First-principles data

| Formula | Space group | System | Functional | Result |
|---|---|---|---|---|
| Mn2BaGe2 | #139 | - | PBEsol | net magnetic moment μ 0.85 μB per atom |
| GaIn3Se4 | #160 | (0001) in-plane biaxial strain of +2% | HSE06+D3 | a 4.033 Å; c lattice constant 50.51 Å; D_calc 5.113 g/cm³; average nearest-neighbor distance 2.616 Å; distance from indium to the closest atom in its first coordination shell 2.631 Å; longest center-to-vertex distance in the In coordination polyhedron 2.791 Å |